First-principles data

rev-vdW-DF2 gives AuTlBr4 in C2/m a mean atomic volume of 33 A^3/atom.